DFT results

[r2SCAN+U] Li5Ni4FeO10 (space group C2/m, monoclinic): convex hull distance ΔE_hull = 17 meV per atom, D_calc = 4.73 g/cm³
[DFT-r2SCAN] SrRh4Sn2 (space group P42/mnm): V/N = 19 Å^3/atom
[DFT-r2SCAN] Ba3Sc2TeO9 (space group P63mc): Ba 5p orbital occupancy per atom = 5.9, barycentre of the filled part of the Ba 5p band referenced to the valence band edge Ev = -10.70 eV, Sc 3d orbital occupancy per atom = 1.3, barycentre of the filled part of the Sc 3d band referenced to the valence band edge Ev = -2.07 eV, Te 5s orbital occupancy per atom = 0.7, barycentre of the filled part of the Te 5s band referenced to the valence band edge Ev = -9.02 eV
[DFT-r2SCAN] Mg3MnH7 (space group P6_3/mmc, hexagonal): Mn-site Vzz = 2.11 ×10²¹ V/m², asymmetry parameter η of the Mn EFG tensor = 0.00, magnitude of e²qQ/h at the Mn site = 16.8 MHz, highest-frequency Mn NQR line = 5.05 MHz